Computed values

Sb substituting for Se in HfSn2Se6 [R-3] (1 in 24) was studied in rVV10 (remark: doubtful: the cell isn't fully relaxed), where its substitution energy equals 0.1 eV.
A Cu_Zn center in ZnTa2N4 [I41/amd, no. 141] (1 in 4) was studied in PBEsol (remark: doubtful), where its net spin moment of the cell equals 0.458 μB and its largest spin moment on one atom equals 0.177 μB.
the V3Cr3Ge2 (10-10) surface [R32, no. 155] (5.6 Å film) was studied in PBEsol (remark: doubtful), where its density of states within about 0.2 eV of the Fermi level equals 1.065 states/eV per atom, its spin polarisation near the Fermi level equals -3.14 % and its largest spin moment on one atom equals 2.169 μB.
A P_Ge center in spinel Ni2GeO4 (1 in 8) was studied in PBEsol, where its theoretical widest gap near the Fermi level equals 0.579 eV and its theoretical gap between filled and empty levels equals 0.000 eV.
YRhZn3Cd [R3m, no. 160] was studied in SOGGA, where its formation energy equals -0.4 eV/atom.
Within HSE06, the (11-20) surface of HgGa4Sb4Te [R3m] (8.7 Å film) is found to have an electron affinity of 3.9 eV.
Within r2SCAN+D3(BJ), a 2D sheet of SnZnS2 [Cm, no. 8] (3 layers) is found to have a cleavage energy of 0.5 J/m2.
A Pd_Y center (site 1 of 2) in C-type Y2O3 (1 in 16) was studied in r2SCAN, where its substitution energy equals 9.5 eV.
Within SCAN+rVV10, Co2AlSi2 [P-3m1] is found to have a density of states within about 0.4 eV of the Fermi level of 0.322 states/eV per atom.
Within HSE06, the PtNi2Cu3 (11-20) surface [P3m1, no. 156] (5.2 Å film) is found to have a density of states within about 0.2 eV of the Fermi level of 0.264 states/eV per atom, a spin polarisation near the Fermi level of -16.03 % and a largest spin moment on one atom of 1.059 μB.
Within HSE06, AlCu [P21/m, no. 11] is found to have a theoretical band gap of 0.0 eV. Experimentally, AlCu (C2/m) has a band gap of 0 eV (metallic, no gap).
Within r2SCAN, the TaSnSe2 (11-20) surface [P-6m2, no. 187] (6.8 Å film) is found to have a work function of 4.4 eV.
hexagonal YH3O3 was studied in HSE06, where its lattice constant a equals 6.295 Å, its lattice constant c equals 3.516 Å, its density equals 3.851 g/cm³, its mean distance to the nearest neighbour equals 1.167 Å and its shortest distance between two atoms equals 0.962 Å. When YH3O3 (P63/m) is measured, a = 6.24, c = 3.53 Å (Y(OH)3 type) and the density is 3.81 g/cm³ (hexagonal).
LiRhS2 [P-3m1, no. 164] was studied in PET-OMat-S (machine-learned potential), where its bulk modulus equals 74 GPa.
Within LDA, a Si_i^{0} center in SnSi6 [C2/m, no. 12] (42-atom cell, Sn-rich) (remark: doubtful: it includes the strain energy of another functional's geometry) is found to have a formation energy of 2.8 eV.
Within PBEsol, Sc2Cu2Sn [Cmmm] is found to have a density of states within about 0.2 eV of the Fermi level of 0.766 states/eV per atom, a shear modulus (Hill average) of 43.01 GPa, a Young's modulus (Hill average) of 112.0 GPa, a Poisson's ratio (Hill average) of 0.302, a longitudinal speed of sound in a polycrystal of 4.902 km/s and a transverse speed of sound in a polycrystal of 2.612 km/s.
Within HSE06, the Hf2MoPd (110) surface [P4/mmm, no. 123] (7.0 Å film) is found to have a density of states within about 0.2 eV of the Fermi level of 0.619 states/eV per atom.
Within r2SCAN+D3(BJ)-ATM, a Ta_Ge center in LiNbO3-type ZnGeO3 [R3c, no. 161] (1 in 8) is found to have a substitution energy of -2.5 eV.
Within LDA, a Ge_i^{0} center in CaMgGe [P4/nmm, no. 129] (48-atom cell, from the pure elements) (remark: doubtful: it includes the strain energy of another functional's geometry) is found to have a formation energy of 0.9 eV.
Ir3Rh5Co8 [P3m1] was studied in HSE06 (remark: doubtful: the cell isn't fully relaxed), where its formation energy equals -0.1 eV/atom.
A V_O^{0} center (6-fold site) in Na2ScCrO4 [P2/m, no. 10] (32-atom cell) was studied in HSE06, where its mean outward shift of the defect site's first shell of neighbours equals 0.031 Å and its largest shift of a host atom equals 0.145 Å.
Within HSE06, the (11-20) surface of Sc4Pd2NiZn [R-3m] (4.6 Å film) is found to have a work function of 3.4 eV.
Within optB88-vdW, a Pd_Ti center in TiAl2 [I41/amd, no. 141] (1 in 8) is found to have a density of states within about 0.4 eV of the Fermi level of 0.468 states/eV per atom.
A sheet of Ga3SeS2 [Cm] (1 layer) was studied in rVV10, where its formation energy equals -0.6 eV/atom.